Simulation summary

At the r2SCAN+rVV10 level, Y8B9F8 in Amm2 shows a smallest eigenvalue of the plasma frequency tensor of 0.72 eV, a total solar absorptance of a smooth, flat surface of 60 %, a −ε_1/ε_2 at 633 nm of 0.00, an optical reflectivity at a wavelength of 633 nm of 27 %, a daylight transmittance at a film thickness of 10 nm of 68 % and a ΔR between polarizations at 633 nm of 18 points.

At the r2SCAN level, tetragonal ThB2C2 in P4/mbm, #127 shows a smallest eigenvalue of the plasma frequency tensor of 4.60 eV, a total solar absorptance of a smooth, flat surface of 47 %, a −ε_1/ε_2 at 633 nm of 0.20, an optical reflectivity at a wavelength of 633 nm of 46 %, a daylight transmittance at a film thickness of 10 nm of 52 % and a ΔR between polarizations at 633 nm of 17 points.

At the PBEsol level, LiCuSn in F-43m (wavelength: 633, thickness: 10) shows a smallest eigenvalue of the plasma frequency tensor of 7.63 eV, a ratio of the second-largest to the largest principal plasma energy of 1, an optical reflectivity at a wavelength of 633 nm of 91 %, a −ε_1/ε_2 at 633 nm of 4.86, a CIE L* of 95 and a color coordinate a* of -6.

At the PBEsol level, CaGa3 in Pm-3m (wavelength: 633, thickness: 10) shows a smallest eigenvalue of the plasma frequency tensor of 7.49 eV, an optical reflectivity at a wavelength of 633 nm of 83 %, a −ε_1/ε_2 at 633 nm of 1.55, a CIE L* of 93, a color coordinate a* of 0.00 and a CIELAB b* of 1.

At the r2SCAN+rVV10 level, hexagonal NaCuP in P63/mmc, #194 shows a smallest eigenvalue of the plasma frequency tensor of 2.34 eV, a total solar absorptance of a smooth, flat surface of 43 %, a −ε_1/ε_2 at 633 nm of 5.04 and an optical reflectivity at a wavelength of 633 nm of 67 %.

According to PBEsol, orthorhombic Ti3CSb in Cmcm, #63 (wavelength: 633, thickness: 10) has a smallest eigenvalue of the plasma frequency tensor of 2.28 eV, an optical reflectivity at a wavelength of 633 nm of 47 %, a −ε_1/ε_2 at 633 nm of 0.00, a CIE L* of 73, a color coordinate a* of 1 and a CIELAB b* of 3.

At the r2SCAN+rVV10 level, tetragonal Cs2AgBr4 in I4/mmm, #139 shows a smallest eigenvalue of the plasma frequency tensor of 0.37 eV, a total solar absorptance of a smooth, flat surface of 77 %, a −ε_1/ε_2 at 633 nm of 0.00, an optical reflectivity at a wavelength of 633 nm of 7 % and a ΔR between polarizations at 633 nm of 10 points.

According to r2SCAN+rVV10, rhombohedral BiZnF6 in R-3, #148 has a smallest eigenvalue of the plasma frequency tensor of 1.74 eV, a total solar absorptance of a smooth, flat surface of 81 %, a −ε_1/ε_2 at 633 nm of 0.00 and an optical reflectivity at a wavelength of 633 nm of 20 %.

According to r2SCAN+rVV10, Li2Ca3N6 in P63/mcm has a smallest eigenvalue of the plasma frequency tensor of 1.37 eV, a total solar absorptance of a smooth, flat surface of 50 %, a −ε_1/ε_2 at 1550 nm of 0.28, an optical reflectivity at a wavelength of 1550 nm of 55 %, a daylight transmittance at a film thickness of 10 nm of 71 % and a ΔR between polarizations at 1550 nm of 31 points.

At the r2SCAN+rVV10 level, BaPtSb in P63/mmc shows a smallest eigenvalue of the plasma frequency tensor of 1.14 eV, a total solar absorptance of a smooth, flat surface of 50 %, a −ε_1/ε_2 at 1064 nm of 0.00, an optical reflectivity at a wavelength of 1064 nm of 50 %, a daylight transmittance at a film thickness of 10 nm of 55 % and a ΔR between polarizations at 1064 nm of 27 points.

According to r2SCAN+rVV10, hexagonal CaAu3P2 in P63/mmc, #194 has a smallest eigenvalue of the plasma frequency tensor of 0.42 eV, a total solar absorptance of a smooth, flat surface of 56 %, a −ε_1/ε_2 at 633 nm of 0.00 and an optical reflectivity at a wavelength of 633 nm of 21 %.

According to PBEsol, cubic MgCuAl in F-43m, #216 (wavelength: 250, thickness: 10) has a smallest eigenvalue of the plasma frequency tensor of 8.14 eV, an energy width ΔE of the transparent range above the lowest plasmon resonance of 0.00 eV, an optical reflectivity at a wavelength of 250 nm of 72 %, a −ε_1/ε_2 at 250 nm of 2.05, a CIE L* of 78 and a color coordinate a* of 40.